Calculated properties

Calculations on LiAuSb in P4₂22 with rev-vdW-DF2 yield a volume of 23 Å^3/atom.